First-principles data

At the transition-state theory on r²SCAN+rVV10 level, the reaction O-H* + Hf(NMe2)4 → O-Hf(NMe2)3* + HNMe2 (Hf(NMe2)4 = tetrakis(dimethylamido)hafnium) at a full inhibitor layer of pivalic acid (bound by tBuCOOH + OH* → C5H9O2* + H2O; 3.3 per nm²), less one molecule per cell, on a-HfO₂ with a surface OH coverage of 6.7 per nm² (at a gas pressure of 10 Pa, in a 1.19 nm² simulation cell) (remark: not checked against measurements; one patch of a glass that a learned potential made; with estimated vibrations) shows an Arrhenius activation energy referenced to the adsorbed state at 250 °C of 0.96 eV, a log₁₀ of the Arrhenius prefactor for the surface reaction starting from the adsorbed state, in s⁻¹, at 250 °C of 7.9, a log10 of the rate constant from the adsorbed state in s⁻¹ at 250 °C of -1.3, a log k_b (base 10, backward reaction, s⁻¹) at 250 °C of 8.5 and a log10 of the reaction probability per surface collision at 250 °C of -11.4.

At the transition-state theory on optB88-vdW//r²SCAN+rVV10 level, the reaction [C2H3O2]* + Mo(CO)6 → [C2H3O2]Mo(CO)5* + CO at a full inhibitor layer of acetic acid (bound by AcOH + OH* → C2H3O2* + H2O; 3.4 per nm²) on a-SiO₂ with a surface OH coverage of 4.1 per nm² (at a gas pressure of 10 Pa, in a 1.45 nm² simulation cell) (remark: not checked against measurements; from a constrained structure, not a true saddle; one patch of a glass that a learned potential made; the slab has a lower form; with estimated vibrations) shows an Arrhenius activation energy referenced to the adsorbed state at 250 °C of 1.39 eV, a log10 of the rate constant from the adsorbed state in s⁻¹ at 250 °C of -0.9, a log k_b (base 10, backward reaction, s⁻¹) at 250 °C of 6.4 and a log10 of the reaction probability per surface collision at 250 °C of -10.2.

At the transition-state theory on optB88-vdW//r²SCAN+rVV10 level, the reaction [C2H5O]* + MoO2Cl2 → Cl* + [C2H5O]MoO2Cl at a full inhibitor layer of ethanol (bound by EtOH → C2H5O* + ½ H2; 6.7 per nm²) on clean TiN (100) facet (at a gas pressure of 10 Pa, in a 1.78 nm² simulation cell) (remark: not checked against measurements; its electronic state is in doubt; the adsorbed precursor is ionized, so this holds only at about one per cell; with estimated vibrations) shows an Arrhenius activation energy referenced to the adsorbed state at 400 °C of 1.70 eV and a log10 of the rate constant from the adsorbed state in s⁻¹ at 400 °C of -2.2.

At the transition-state theory on rev-vdW-DF2//r²SCAN+rVV10 level, the reaction Hf(NMe2)4 → C8H23HfN4* + H* (by C-H scission, on the surface's metal atoms; Hf(NMe2)4 = tetrakis(dimethylamido)hafnium) on W(110), with half a layer of O in threefold hollows (2×1) (1.13 nm² cell, gas at 10 Pa) (remark: this method missed its lab check on sticking probabilities; the adsorbed molecule has a nearly broken bond; with estimated vibrations) shows an Arrhenius activation energy referenced to the adsorbed state at 250 °C of 0.55 eV and a log10 of the rate constant from the adsorbed state in s⁻¹ at 250 °C of 7.8.

According to transition-state theory on r²SCAN+rVV10, the reaction MoCl5 → MoCl5* (between the inhibitors) at a full inhibitor layer of butanal (bound by butanal → C4H7O* + ½ H2; 5.9 per nm²) on bare Mo(110) surface (at a gas pressure of 10 Pa, in a 1.54 nm² simulation cell) (remark: not checked against measurements; each molecule is taken to wait as the bound ion; from a constrained structure, not a true saddle; the adsorbed precursor is ionized, so this holds only at about one per cell; the inhibitors move aside, over an unknown barrier; the top may be a constrained point on the way into the layer; with estimated vibrations) has an Arrhenius activation energy referenced to the adsorbed state at 400 °C of 1.11 eV, a log₁₀ of the Arrhenius prefactor for the surface reaction starting from the adsorbed state, in s⁻¹, at 400 °C of 12.2, a log10 of the rate constant from the adsorbed state in s⁻¹ at 400 °C of 3.9 and a log10 of the gross forward rate per site in s⁻¹ at 400 °C, not corrected for the reverse reaction of 2.6.

At the transition-state theory on r²SCAN+rVV10 level, the reaction WCl4* + H2 → WHCl3* + HCl on amorphous Al₂O₃ (7.2 OH per nm²) that has undergone O-H* + WCl₅ → O-WCl₄* + HCl (at a gas pressure of 10 Pa, in a 1.11 nm² simulation cell) (remark: not checked against measurements; one patch of a glass that a learned potential made; the precursor's own reaction is doubtful; the slab has a lower form) shows an Arrhenius activation energy referenced to the adsorbed state at 250 °C of 0.99 eV, a log₁₀ of the Arrhenius prefactor for the surface reaction starting from the adsorbed state, in s⁻¹, at 250 °C of 11.7, a log10 of the rate constant from the adsorbed state in s⁻¹ at 250 °C of 2.2, a log k_b (base 10, backward reaction, s⁻¹) at 250 °C of 8.0, an Arrhenius-form activation energy for release of the gaseous product from the surface at 250 °C of 0.42 eV and a lg(A/s⁻¹), desorption of the gaseous product, T = 250 °C of 15.2.

At the transition-state theory on optB88-vdW//r²SCAN+rVV10 level, the reaction [C4H10O3P]H* + MoCl5 → [C4H10O3P]MoCl4* + HCl at a full inhibitor layer of butylphosphonic acid (bound by BuPO3H2 → PC4H10O3* + ½ H2; 5.7 per nm²) on bare Ru(0001) surface (at a gas pressure of 10 Pa, in a 1.57 nm² simulation cell) (remark: not checked against measurements; each molecule is taken to wait as the bound ion; from a constrained structure, not a true saddle; the adsorbed precursor is ionized, so this holds only at about one per cell; the reference layer relaxed to a lower form; with estimated vibrations) shows an Arrhenius activation energy referenced to the adsorbed state at 400 °C of 4.36 eV and a log10 of the rate constant from the adsorbed state in s⁻¹ at 400 °C of -21.2.

According to transition-state theory on optB88-vdW//r²SCAN+rVV10, the reaction BuSH → SBu* + H* (by S-H scission; BuSH = butanethiol) on bare Cu(110) (1.08 nm² cell, gas at 10 Pa) (remark: r2SCAN+rVV10 missed its lab check on sticking probabilities) has an Arrhenius activation energy referenced to the adsorbed state at 250 °C of 0.25 eV, a log10 of the rate constant from the adsorbed state in s⁻¹ at 250 °C of 10.7, a log k_b (base 10, backward reaction, s⁻¹) at 250 °C of 3.7 and a log10 of the reaction probability per surface collision at 250 °C of 0.0.

According to transition-state theory on HSE06-D3(BJ)//r²SCAN+rVV10, the reaction N-H* + ZrCl4 → N-ZrCl3* + HCl on amorphous Si₃N₄, surface groups: 4.3 NH₂/nm² + 4.3 NH/nm² (at a gas pressure of 10 Pa, in a 1.16 nm² simulation cell) (remark: r2SCAN+rVV10 missed its lab check on sticking probabilities; an unconfirmed saddle; its edge-sharing tetrahedra may be unusually reactive; one patch of a glass that a learned potential made; the slab has a lower form; with estimated vibrations) has an Arrhenius activation energy referenced to the adsorbed state at 250 °C of 1.09 eV, a log10 of the rate constant from the adsorbed state in s⁻¹ at 250 °C of 2.2, a log k_b (base 10, backward reaction, s⁻¹) at 250 °C of 10.6 and a log10 of the reaction probability per surface collision at 250 °C of 0.0.

At the transition-state theory on ωB97M-V//r²SCAN+rVV10 level, the reaction O-H* + SiMe3(NMe2) → O-SiMe3* + HNMe2 (SiMe3(NMe2) = (dimethylamino)trimethylsilane) on a-Ta₂O₅ with a surface OH coverage of 4.7 per nm² (at a gas pressure of 10 Pa, in a 1.27 nm² simulation cell) (remark: r2SCAN+rVV10 missed its lab check on sticking probabilities; a lower path may exist; one patch of a glass that a learned potential made; the slab has a lower form; with estimated vibrations) shows an Arrhenius activation energy referenced to the adsorbed state at 250 °C of 0.75 eV, a log10 of the rate constant from the adsorbed state in s⁻¹ at 250 °C of 7.4, a log k_b (base 10, backward reaction, s⁻¹) at 250 °C of 4.5 and a log10 of the reaction probability per surface collision at 250 °C of -0.2.

According to transition-state theory on r²SCAN+rVV10, the reaction MoOCl4 → MoOCl3* + Cl* on amorphous MoO₃ surface bearing 4.1 OH groups per square nanometer, a model of the native oxide on Mo metal (at a gas pressure of 10 Pa, in a 1.46 nm² simulation cell) (remark: this method missed its lab check on sticking probabilities; from a constrained structure, not a true saddle; one patch of a glass that a learned potential made; with estimated vibrations) has an Arrhenius activation energy referenced to the adsorbed state at 250 °C of 0.68 eV, a log₁₀ of the Arrhenius prefactor for the surface reaction starting from the adsorbed state, in s⁻¹, at 250 °C of 12.5, a log10 of the rate constant from the adsorbed state in s⁻¹ at 250 °C of 5.9, a log k_b (base 10, backward reaction, s⁻¹) at 250 °C of 5.9 and a log10 of the gross forward rate per site in s⁻¹ at 250 °C, not corrected for the reverse reaction of 1.1.